Simulation summary

Within HISS, an O vacancy near the interface of Al2O3 on 4H-SiC(0001) (5.4 Å into the amorphous Al2O3 from interface 1, the Si face, (0001), of 4H-SiC against Al2O3, total charge +1, reaction: H in the O vacancy → the vacancy + H on a nearby anion) (remark: one path at one site in one model; the products have a lower arrangement; not checked against measurements) is found to have a reverse reaction barrier of 1.50 eV and a reaction energy (negative = exothermic) of 1.04 eV.
Within PBE0-D3(BJ) on r²SCAN+rVV10 geometries, one H2O molecule in amorphous Y2Si2O7 (at one cell's lowest site, centred 2.55 Å from the nearest atom of the undisturbed glass, closest contact H to O 1.66 Å) (remark: not checked against measurements; a learned potential made the glass; for the intact gas, which may also react with the glass) is found to have an incorporation energy relative to the isolated gas species (negative if bound) of -1.12 eV.
Within PW6B95-D3(BJ)//ωB97X-D3(BJ), the gas-phase protolysis MoF5 + (CH3)2NNH2 → Mo(CH3N(CH3)NH)F4 + HF (remark: the same calculation in ωB97M-V missed its lab check on activation energies; the saddle lies below the separated products) is found to have a doublet TS enthalpy relative to isolated reactants (T = 298 K) of -71.4 kJ/mol.
S-site-doped 2H-MoS₂ (P63/mmc) with an atomic ratio Cl/(S + Cl) of 2.08% (7.7×10²⁰ cm⁻³) (bulk layered material, dopants in the neutral charge state, periodically repeated, pristine-host r2SCAN+rVV10 cell, Cs (m) point symmetry at the dopant site, without SOC) was studied in LAK on r²SCAN+rVV10 geometries (remark: not checked against measurements; another form is close in energy, and other methods may prefer it), where its Cl character at the bottom of the conduction band equals 1.1 % and its spin splitting at the bottom of the conduction band (E_minority − E_majority) equals 0.010 eV.
Within PBEsol on HSE06 geometries, Pt on Ge's site in rutile GeO2 (P42/mnm) (charge +1, spin 1/2, about D2h symmetry, nucleus: Ge with 6 O at 1.85 to 1.92 Å, 2.94 Å from the atom with the most spin, mean of 2 alike) (remark: the isotropic part lacks core polarization) is found to have an a_iso(⁷³Ge) of 2.57 MHz and a uniaxial part (A∥ − A_iso)/2 of the Ge-73 hyperfine tensor of -0.02 MHz.
Within HSE06, Ag at the Si position (AgSi) in β-N₄Si₃ (charge +1, spin 2, about Cs symmetry, nucleus: Si with 4 N at 1.71 to 1.76 Å, 1.76 Å from the atom with the most spin, the higher in axial coupling's size of 2 such) (remark: the ground state is unsure) is found to have a Voronoi atomic spin population ρ of 0.005 electrons, a s-projected spin magnetization within the atom's PAW sphere of -0.004 electrons, a p-projected spin magnetization within the atom's PAW sphere of -0.007 electrons and an atomic d spin population ρ_d (PAW sphere) of 0.008 electrons.
Within HSE06 on r²SCAN+rVV10 geometries, the layered Ruddlesden-Popper perovskite Sr₅Zr₄O₁₃ (no external stress) (remark: not checked against measurements) is found to have a formation energy with respect to 4 perovskite SrZrO₃ + 1 rock-salt SrO of 55.1 meV per formula unit.
Within r²SCAN with half a core hole, an O atom (of a hydroxyl; neighbours Ga at 2.03 Å (which has 5 O), Ga at 2.10 Å (5 O), In at 2.31 Å (6 O); H at 0.971 Å; 0.97 Å from the defect) at interstitial H (charge +1; as a hydroxyl; nearest metals Ga at 2.5 Å, In at 2.6 Å, Ga at 2.6 Å, Ga at 2.7 Å and In at 2.8 Å) in amorphous ternary oxide containing indium and gallium in a mole ratio of 1 to 1 (spectrum broadened by 1 eV, photon energies calibrated using the experimental ZnO peak) (remark: not checked against measurements; a learned potential made the glass; includes a lasting rearrangement of the glass) is found to have a maximum cross-section σ_max of the 1st of 2 O K-edge absorption peaks of 1.17 Mb and an O K-edge absorption cross section at the 2nd of 2 peaks of 0.91 Mb.
the reaction WOCl4* → WCl4* + O* on Si-terminated tetragonal WSi2(112) precovered with 4.8 CH3 per nm² (1.24 nm² cell) was studied in optB88-vdW//rev-vdW-DF2 (remark: the same calculation in rev-vdW-DF2 missed its lab check on clean surfaces' barriers; the clean surface was searched harder than the layer; it binds differently on the clean surface), where its transition-state energy relative to that on the clean surface, both referenced to the gas phase equals 1.64 eV.
the Ru(C₆H₆)(chd)* to Ru(cyclo[CCHCHCHCHCH])(chd)* + H* conversion on the (101̄5) surface of ruthenium precovered with 5.9 CO per nm² (1.69 nm² cell, chd: 1,3-cyclohexadiene) was studied in RPBE//rev-vdW-DF2 (remark: any barrier to entering the layer is left out), where its apparent activation barrier, referenced to the gas-phase reactant equals 0.50 eV.
An O atom (bonded to 3 Ga; 3.83 Å from the defect) at an O vacancy (charge +2; the missing O was bonded to 1 In and 2 Ga; nearest metals Ga at 1.9 Å, In at 2.2 Å, Ga at 2.3 Å, Ga at 3.2 Å and Ga at 3.3 Å) in amorphous ternary oxide containing indium and gallium in a mole ratio of 1 to 5 was studied in HSE06 on r²SCAN geometries (remark: such values missed their lab check; a learned potential made the glass), where its oxygen-17 quadrupolar coupling C_Q equals 6.87 MHz.
Mn5 cluster adsorbed on clean ZrN(100) (minimum-energy piled-up or vertical arrangement) was studied in r²SCAN+rVV10, where its shortest Mn-Mn distance in the cluster equals 2.61 Å, its d_min(N_surf) equals 2.04 Å, its net Bader charge of the cluster equals -0.12 e, its Hirshfeld net spin population N↑ − N↓ of the cluster equals 13.0 Bohr magnetons and its cluster adhesion energy referenced to the unrelaxed gas-phase cluster in its supported shape (positive means bound) equals 8.51 eV.